Simulation summary

compound; space group; functional; remark; result
Ba2Sc2Sn2O; I4/mmm; LAK; doubtful: the gap is so narrow that the bands may be crossed or inverted; calculated lowest direct bandgap 0.081 eV
BaTiP2; R-3m; GGA-PBEsol; without LO-TO splitting; ω_max(Γ) 305 cm⁻¹